Computed values

Task: estimate the r²SCAN+rVV10 result for SrY2O4 (Cmcm) (remark: doubtful: it includes the strain energy of another functional's geometry).
Answer: E_f -3.67 eV atom⁻¹

Q: What does DFT-PBEsol give for BaGa4Zn3 (P4/mmm)?
A: The E_f is -0.24 eV atom⁻¹.

Q: What does DFT-HSE06 give for Au10InSn (C2/m)?
A: The E_f is -0.06 eV atom⁻¹.

Task: estimate the r²SCAN+D3(BJ) result for TiSnTaSe6 (P3m1).
Answer: E_f -0.85 eV atom⁻¹

Q: What does DFT-PBEsol give for Sr3Ca3GeO8 (C2/m)?
A: The E_f is -2.67 eV atom⁻¹.

Q: What does SevenNet-l3i5 (machine-learned potential) give for TaIr2Cu (P4/mmm)?
A: The E_f is -0.44 eV atom⁻¹.

Task: estimate the DFT-PBEsol result for CaPtSe6 (P-1).
Answer: E_f -0.45 eV atom⁻¹

Q: What does DFT-r2SCAN give for RbKLiAs (P21/m)?
A: The E_f is -0.58 eV atom⁻¹.

Task: estimate the WC result for Sr2CaSnSe4 (P2/m).
Answer: E_f -1.64 eV atom⁻¹

Task: estimate the PBEsol+D3(BJ) result for Na3Ag3Sb2 (R-3m) (remark: doubtful: it includes the strain energy of another functional's geometry).
Answer: E_f -0.18 eV atom⁻¹

Q: What does DFT-PBEsol give for Al3Ga2NPAs3 (Cm)?
A: The E_f is -0.38 eV atom⁻¹.

Q: What does DFT-HSE06 give for WNi2 (Immm) (remark: doubtful: it includes the strain energy of another functional's geometry)?
A: The E_f is 0.06 eV atom⁻¹.

Task: estimate the optB88-vdW result for Fr4ClBr3 (Pm-3m).
Answer: E_f -2.02 eV atom⁻¹

Task: estimate the DFT-r2SCAN result for Ga5B2As4Sb3 (R3m).
Answer: E_f -0.05 eV atom⁻¹

Task: estimate the SevenNet-0 (machine-learned potential) result for InGa3P2Sb2 (Amm2).
Answer: E_f -0.19 eV atom⁻¹

Q: What does DFT-HSE06 give for CdHg3S3Te (R3m)?
A: The E_f is -0.32 eV atom⁻¹.

Task: estimate the OFR2 result for HfWPtS6 (P3m1) (remark: doubtful: it includes the strain energy of another functional's geometry).
Answer: E_f -0.89 eV atom⁻¹

Task: estimate the DFT-PBEsol result for MgCd5Se2Te4 (P3m1).
Answer: E_f -0.50 eV atom⁻¹

Task: estimate the PET-OMat-S (machine-learned potential) result for Hg3Zn2Se2Te3 (R3m).
Answer: E_f -0.29 eV atom⁻¹

Task: estimate the PET-OMat-S (machine-learned potential) result for La2Sc2AlN5 (R3m).
Answer: E_f -1.33 eV atom⁻¹

Task: estimate the RPA@r²SCAN result for ZrNiCuIn (F-43m).
Answer: E_f -0.40 eV atom⁻¹

Task: estimate the TPSS result for Ba2Zn (I4/mmm).
Answer: E_f -0.11 eV atom⁻¹

Q: What does rVV10 give for ZnFeSe2 (P-4m2) (remark: not the ground state)?
A: The E_f is -0.17 eV atom⁻¹.

Q: What does rVV10 give for Zn7Se2Te5 (R3m) (remark: doubtful: it includes the strain energy of another functional's geometry)?
A: The E_f is -0.47 eV atom⁻¹.